Simulation summary

At the r2SCAN meta-GGA level, SrPd6Pt6 (space group Immm) shows a D(EF) with spin-orbit interaction of 1.07 per eV per atom.

According to r2SCAN meta-GGA, IrInSn (space group F-43m) has a D(EF) with spin-orbit interaction of 0.51 per eV per atom.